Computed values

DFT (PBEsol) predicts that HfZrCN (R3m, No. 160) has a formation energy from the elements of -1.53 eV atom⁻¹.
DFT (PBEsol) predicts that MoGeSi (I4mm, No. 107) (remark: doubtful: it includes the strain energy of another functional's geometry) has a formation energy from the elements of -0.39 eV atom⁻¹.
PET-MAD-S 1.6 (machine-learned potential) predicts that Ti₃IrSi₄ (Pm, No. 6) has a formation energy from the elements of -0.65 eV atom⁻¹.
DFT-LDA predicts that hexagonal VSi₂ (remark: doubtful: it includes the strain energy of another functional's geometry) has a formation energy from the elements of -0.57 eV atom⁻¹. Measurements on it find a formation enthalpy of -0.434 eV/atom (298 K).
DFT-LDA predicts that ordered Ga₀.₂Al₀.₈As (I-4, No. 82) (remark: doubtful: it includes the strain energy of another functional's geometry) has a formation energy from the elements of -0.43 eV atom⁻¹.
PET-MAD-S 1.6+D3(BJ) (machine-learned potential) predicts that AlGaB2N4 (Amm2) has a formation energy from the elements of -0.96 eV atom⁻¹.
DFT (PBEsol) gives Cs₆OBr₃Cl (R-3c, No. 167) a formation energy from the elements of -1.73 eV atom⁻¹.
DFT (PBEsol) predicts that TiNiGe2 (Pmn21) has a formation energy from the elements of -0.40 eV atom⁻¹.
AM05 predicts that KLaZr₂O₆ (I-42m, No. 121) has a formation energy from the elements of -3.33 eV atom⁻¹.
rSCAN gives SnSi5C3Ge3 (Cm) (remark: doubtful: it includes the strain energy of another functional's geometry) a formation energy from the elements of 0.34 eV atom⁻¹.
SCAN gives HfWO₄ (Pc, No. 7) (remark: doubtful: it includes the strain energy of another functional's geometry) a formation energy from the elements of -2.76 eV atom⁻¹.
SevenNet-0 (machine-learned potential) predicts that CdZnNF (P3m1) has a formation energy from the elements of -0.58 eV atom⁻¹.
DFT-LDA gives InGa₂AlO₆ (R3, No. 146) a formation energy from the elements of -2.39 eV atom⁻¹.
DFT (PBE) gives HfSnSi₂O₈ (I-4m2, No. 119) (remark: doubtful: it includes the strain energy of another functional's geometry) a formation energy from the elements of -2.61 eV atom⁻¹.
DFT (PBEsol) gives a sheet of Ta3PtS8 (remark: doubtful: it includes the strain energy of another functional's geometry) a formation energy from the elements of -0.82 eV atom⁻¹.
DFT (PBE) predicts that LaNiBN (P4/nmm, No. 129) has a formation energy from the elements of -0.96 eV atom⁻¹.